We ran ωB97X-D3(BJ) on the transition state of the gas-phase ligand exchange Co(CH2CHCH2)(CO)3 + TiCl4 → CoCl(CO)3 + Ti(CH2CHCH2)Cl3 (singlet path, step 1 of 2) and found that its Co–C distance (bond broken in the reaction) is 2.01 Å, its Co-C Mayer bond order (bond broken by the reaction) is 0.92, its Ti–Cl distance (bond broken in the reaction) is 2.17 Å, its Ti-Cl Mayer bond order (bond broken by the reaction) is 1.12, its Co–Cl distance (bond formed in the reaction) is 3.23 Å and its Mayer bond order of the new Co–Cl bond made by the reaction is 0.05.
When gaseous Co(CO)2(NO)(PMe3)⁺ (doublet, cation of: dicarbonyl(nitrosyl)(trimethylphosphine)cobalt) is calculated with ωB97X-D3(BJ), the Co–C distance (center to ligand) is 1.923 Å, the r(Co-N) is 1.734 Å, the r(Co-P) is 2.300 Å, the C–Co–C angle is 104 °, the smallest C–Co–N bond angle is 126 ° and the largest C–Co–N bond angle is 128 °.